Simulation summary

1. InB3P3As in P3m1: DFT-HSE06 (remark: doubtful: the cell is unstable against strain in DFT) C11 242.1 GPa, C12 65.79 GPa, C13 11.15 GPa, C33 82.14 GPa, C44 -22.88 GPa